DFT results

a-InGaZnO4 (cooling rate 3 K/ps), Zn atom (bonded to 4 O; 3.77 Å from the defect) at interstitial H (charge -1; as a hydroxyl; nearest metals Ga at 2.4 Å, Zn at 2.5 Å, Zn at 2.9 Å, Zn at 2.9 Å and Ga at 3.1 Å) | HSE06 on r2SCAN geometries (remark: such values missed their lab check; a learned potential made the glass; metals trap two of the electrons, and in HSE06 such forms are almost never as stable as charge +1) | C_Q(⁶⁷Zn) -24.7 MHz